Simulation summary

| compound | system | functional | remark | result |
|---|---|---|---|---|
| amorphous InGaZnO4 of low density (5.53 g/cm³) | O atom (bonded to 1 In and 2 Ga at 1.83 to 2.25 Å), defect-free, quenched sample 5 | r²SCAN with semicore states | such values missed their lab check; a learned potential made the glass | quadrupole coupling C_Q of ¹⁷O 5.12 MHz |
| amorphous Ga2O3 | O atom (bonded to 3 Ga at 1.86 to 1.90 Å), defect-free, quenched sample 4 | r2SCAN | such values missed their lab check; a learned potential made the glass | quadrupole coupling C_Q of ¹⁷O 6.10 MHz; field-gradient asymmetry η 0.34 |
| amorphous In-Ga-Zn oxide (In:Ga:Zn = 2:3:1) | O atom (bonded to 2 Ga and 2 Zn; to 1 In, 2 Ga and 1 Zn without the defect; 1.84 Å from the defect) at an O vacancy holding one H (charge -1; as H on metal; the missing O was bonded to 1 In, 2 Ga and 1 Zn; nearest metals Zn at 1.5 Å, Ga at 1.8 Å, Ga at 2.1 Å, Zn at 2.6 Å and In at 3.6 Å) | HSE06 on r²SCAN geometries | such values missed their lab check; a learned potential made the glass; metals trap two of the electrons, and in HSE06 such forms are almost never as stable as charge +1 | quadrupole coupling C_Q of ¹⁷O 2.80 MHz |
| amorphous In-Ga-Zn-O (In:Ga:Zn = 5:1:3) | O atom (bonded to 2 In and 2 Zn; 2.96 Å from the defect) at an O vacancy (charge 0; the missing O was bonded to 1 Ga and 2 Zn; nearest metals Ga at 1.6 Å, Zn at 1.7 Å, Zn at 1.7 Å, Zn at 3.0 Å and Zn at 3.2 Å) | HSE06 on r²SCAN geometries | such values missed their lab check; a learned potential made the glass | quadrupole coupling C_Q of ¹⁷O 1.86 MHz |
| indium gallium oxide (amorphous, 3 In per 1 Ga) | O atom (bonded to 4 In at 2.12 to 2.28 Å), defect-free quenched configuration #3 | r²SCAN with semicore states | such values missed their lab check; a learned potential made the glass | quadrupole coupling C_Q of ¹⁷O -1.95 MHz |
| indium zinc oxide (amorphous, 5 In per 1 Zn) | O atom (bonded to 3 In at 1.99 to 2.11 Å), defect-free quenched configuration #2 | LAK on r²SCAN geometries | such values missed their lab check; a learned potential made the glass | quadrupole coupling C_Q of ¹⁷O 4.29 MHz |
| amorphous In-Ga-Zn-O (In:Ga:Zn = 3:1:2) | O atom (of a hydroxyl; neighbours Ga at 1.91 Å (which has 4 O), Zn at 1.92 Å (4 O); H at 0.988 Å; 0.99 Å from the defect) at interstitial H (charge +1; as a hydroxyl; nearest metals Zn at 2.2 Å, Ga at 2.5 Å, Ga at 2.8 Å, Zn at 2.8 Å and In at 3.0 Å) | HSE06 on r²SCAN geometries | such values missed their lab check; a learned potential made the glass | quadrupole coupling C_Q of ¹⁷O -5.41 MHz; field-gradient asymmetry η 0.33 |
| gallium zinc oxide (amorphous, 2 Ga per 1 Zn) | O atom (bonded to 2 Ga; 2.78 Å from the defect) at an O vacancy holding one H (charge +1; as H on metal; the missing O was bonded to 3 Ga; nearest metals Ga at 1.9 Å, Ga at 2.4 Å, Ga at 2.6 Å, Ga at 3.0 Å and Zn at 3.3 Å) | LAK on r²SCAN geometries | such values missed their lab check; a learned potential made the glass; includes a lasting rearrangement of the glass | quadrupole coupling C_Q of ¹⁷O -5.02 MHz |